Computed values

* DyCo₆Ge₆ [P6/mmm, #191]: r²SCAN (remark: has imaginary modes) most negative phonon frequency -90 1/cm, largest phonon frequency in the Brillouin zone 347 1/cm
* Ca₂MgFeSi₄O₁₂ [C2, #5]: r2SCAN+U (remark: has imaginary modes) most negative phonon frequency -198 1/cm, largest phonon frequency in the Brillouin zone 1150 1/cm, highest zone-center longitudinal optical phonon frequency 1125 1/cm
* GaSb [P4₂/mnm, #136]: r2SCAN+rVV10 (remark: has imaginary modes) most negative phonon frequency -13 1/cm, largest phonon frequency in the Brillouin zone 243 1/cm, highest zone-center longitudinal optical phonon frequency 243 1/cm [experiment: GaSb (cubic, F-43m): zone-centre LO phonon = 7.19 THz, or 240 cm⁻¹]
* KBrF₆ [R3̄m, #166]: r²SCAN (remark: has imaginary modes) most negative phonon frequency -42 1/cm, largest phonon frequency in the Brillouin zone 606 1/cm, highest zone-center longitudinal optical phonon frequency 605 1/cm
* CuCo2F6 [P42/mnm]: r2SCAN+U (remark: has imaginary modes) most negative phonon frequency -33 1/cm, largest phonon frequency in the Brillouin zone 545 1/cm, highest zone-center longitudinal optical phonon frequency 537 1/cm
* Ba₃PtO₅ [P4/mbm, #127]: r²SCAN (remark: has imaginary modes) most negative phonon frequency -236 1/cm
* AlTiNbO₆ [P4₂nm, #102]: r²SCAN (remark: has imaginary modes) most negative phonon frequency -94 1/cm, largest phonon frequency in the Brillouin zone 844 1/cm
* LaSbTe [P4/nmm, #129]: r2SCAN+rVV10 (remark: has imaginary modes) most negative phonon frequency -68 1/cm
* BaGeV₂O₈ [C2/m, #12]: r²SCAN (remark: has imaginary modes) most negative phonon frequency -30 1/cm, largest phonon frequency in the Brillouin zone 1012 1/cm, highest zone-center longitudinal optical phonon frequency 1012 1/cm
* Na₂MgGaF₇ [Imma, #74]: r²SCAN (remark: has imaginary modes) most negative phonon frequency -38 1/cm, largest phonon frequency in the Brillouin zone 632 1/cm, highest zone-center longitudinal optical phonon frequency 631 1/cm
* Ba₄ZrTi₃O₁₂ [R3̄m, #166]: r²SCAN (remark: has imaginary modes) most negative phonon frequency -21 1/cm, largest phonon frequency in the Brillouin zone 833 1/cm
* LaCuOTe [P4/nmm, #129]: r²SCAN (remark: has imaginary modes) most negative phonon frequency -24 1/cm, largest phonon frequency in the Brillouin zone 511 1/cm, highest zone-center longitudinal optical phonon frequency 511 1/cm
* Ag₃SF [R3, #146]: r²SCAN (remark: has imaginary modes) most negative phonon frequency -13 1/cm, largest phonon frequency in the Brillouin zone 307 1/cm, highest zone-center longitudinal optical phonon frequency 303 1/cm
* Tl9GdTe6 [I4/m]: r2SCAN+rVV10 (remark: has imaginary modes) most negative phonon frequency -10 1/cm, largest phonon frequency in the Brillouin zone 124 1/cm, highest zone-center longitudinal optical phonon frequency 123 1/cm
* AlTi7N8 [Fm-3m]: r²SCAN (remark: has imaginary modes) most negative phonon frequency -60 1/cm, largest phonon frequency in the Brillouin zone 634 1/cm
* Ag₃NpF₈ [I4/mmm, #139]: r²SCAN (remark: has imaginary modes) most negative phonon frequency -58 1/cm
* Ba5In2Al2IrO13Cl [P63/mmc]: r²SCAN (remark: has imaginary modes) most negative phonon frequency -52 1/cm, largest phonon frequency in the Brillouin zone 1003 1/cm
* Y₄Te₃Se₂S₂ [C2/m, #12]: r2SCAN+rVV10 (remark: has imaginary modes) most negative phonon frequency -8 1/cm, largest phonon frequency in the Brillouin zone 316 1/cm, highest zone-center longitudinal optical phonon frequency 316 1/cm
* BaSrCoF₆ [P3̄1c, #163]: r2SCAN+U (remark: has imaginary modes) most negative phonon frequency -38 1/cm, largest phonon frequency in the Brillouin zone 432 1/cm, highest zone-center longitudinal optical phonon frequency 432 1/cm
* WMo₂S₆ [P3m1, #156]: r2SCAN+rVV10 (remark: has imaginary modes) most negative phonon frequency -11 1/cm, largest phonon frequency in the Brillouin zone 473 1/cm
* BaCaZnSe₃ [Cmcm, #63]: r2SCAN+rVV10 (remark: has imaginary modes) most negative phonon frequency -16 1/cm, largest phonon frequency in the Brillouin zone 260 1/cm, highest zone-center longitudinal optical phonon frequency 260 1/cm
* BiCuW₂O₈ [P1̄, #2]: r²SCAN (remark: has imaginary modes) most negative phonon frequency -24 1/cm, largest phonon frequency in the Brillouin zone 905 1/cm
* SrCaMg₂F₈ [I4̄, #82]: r²SCAN (remark: has imaginary modes) most negative phonon frequency -27 1/cm, largest phonon frequency in the Brillouin zone 601 1/cm, highest zone-center longitudinal optical phonon frequency 601 1/cm
* Sr₂SiF₈ [C2/m, #12]: r²SCAN (remark: has imaginary modes) most negative phonon frequency -16 1/cm, largest phonon frequency in the Brillouin zone 880 1/cm, highest zone-center longitudinal optical phonon frequency 880 1/cm
* Gd₈Sn₃O₈ [C2/m, #12]: r²SCAN (remark: has imaginary modes) most negative phonon frequency -31 1/cm
* Ge₂Te₂Se [Cmc2₁, #36]: r2SCAN+rVV10 (remark: has imaginary modes) most negative phonon frequency -34 1/cm, largest phonon frequency in the Brillouin zone 213 1/cm
* CaNiO₃ [P6₃/mmc, #194]: r2SCAN+U (remark: has imaginary modes) most negative phonon frequency -113 1/cm, largest phonon frequency in the Brillouin zone 714 1/cm
* tetragonal Rh₂MnSb: r²SCAN (remark: has imaginary modes) most negative phonon frequency -18 1/cm, largest phonon frequency in the Brillouin zone 238 1/cm
* MnSc2TiO6 [P21/c]: r2SCAN+U (remark: has imaginary modes) most negative phonon frequency -78 1/cm, largest phonon frequency in the Brillouin zone 736 1/cm, highest zone-center longitudinal optical phonon frequency 735 1/cm
* Nd₅As₂O₁₀Cl [C2/m, #12]: r²SCAN (remark: has imaginary modes) most negative phonon frequency -35 1/cm, largest phonon frequency in the Brillouin zone 766 1/cm, highest zone-center longitudinal optical phonon frequency 765 1/cm
* BaZn3(CO3)4 [R32]: r²SCAN (remark: has imaginary modes) most negative phonon frequency -34 1/cm, largest phonon frequency in the Brillouin zone 1608 1/cm, highest zone-center longitudinal optical phonon frequency 1608 1/cm
* Sr₂Pb₂GdCu₃O₈ [P4/mmm, #123]: r²SCAN (remark: has imaginary modes) most negative phonon frequency -159 1/cm, largest phonon frequency in the Brillouin zone 661 1/cm, highest zone-center longitudinal optical phonon frequency 653 1/cm